Simulation summary

According to DFT-r2SCAN, an O vacancy with added 2 F near the interface of SiO2 on Si(001) (model 2) (1.4 Å into the amorphous SiO2 from interface 1) (remark: one site in one model; not checked against measurements) has a binding energy (positive if bound) relative to 2 separate atoms of interstitial F 5.4 Å into the amorphous SiO2 (Fermi level at the VBM of Si) of 4.35 eV, a binding energy (positive if bound) relative to 2 separate atoms of interstitial F 5.4 Å into the amorphous SiO2 (Fermi level at mid-gap of Si) of 3.59 eV and a binding energy (positive if bound) relative to 2 separate atoms of interstitial F 5.4 Å into the amorphous SiO2 (Fermi level at the CBM of Si) of 2.84 eV.